Calculated properties

Task: estimate the r2SCAN+SOC result for rhombohedral molybdenum(III) oxide (R$\bar{3}$c, rhombohedral) (+1% strain applied along the [11$\bar{2}$0] axis).
Answer: density of states within about 0.2 eV of the Fermi level 0.142 states/eV per atom, energy relative to the unstrained cell 1.001 meV/atom and uniaxial stress, positive in tension 3.074 GPa

Q: What does rVV10 give for rhombohedral Ge$_{3}$SeS$_{5}$ (R3, rhombohedral) (remark: without LO-TO splitting)?
A: The highest zone-center phonon frequency is 350 cm⁻¹.

Task: estimate the MACE-MPA-0 (machine-learned potential) result for cubic magnesium peroxide (Pa$\bar{3}$, cubic) (under biaxial strain of -1% in the (001) plane).
Answer: energy relative to the unstrained cell 1.288 meV/atom and mean in-plane stress, positive in tension -2.113 GPa

Task: estimate the DFT-PBEsol result for tetragonal LaZr$_{2}$Ga$_{2}$ (I4/mmm, tetragonal).
Answer: resistivity times mean free path, ρλ (along c) 10.20 10⁻¹⁶ Ω m²

Q: What does DFT (r2SCAN) give for C49-titanium disilicide ((100) in-plane biaxial strain of +2%, no out-of-plane cell relaxation)?
A: The density of states within about 0.2 eV of the Fermi level is 0.255 states/eV per atom, the energy relative to the unstrained cell is 10.80 meV/atom and the mean in-plane stress, positive in tension is 5.857 GPa.

Q: What does DFT (r2SCAN) give for rhombohedral Ca$_{2}$MgGa$_{3}$ (R$\bar{3}$m, rhombohedral) (using the Ca$_{2}$MgAl$_{3}$ cell parameters)?
A: The resistivity at 300 K is 18.5 μΩ cm.

Q: What does PET-OMAD-S (machine-learned potential) give for trigonal RuAu (P$\bar{3}$m1, trigonal)?
A: The volume is 15.2 Å³ per atom.

Task: estimate the optB86b-vdW result for monoclinic K$_{2}$CaHfS$_{4}$ (P2/m, monoclinic).
Answer: lowest optical phonon at the zone centre (negative if imaginary) 66.08 cm⁻¹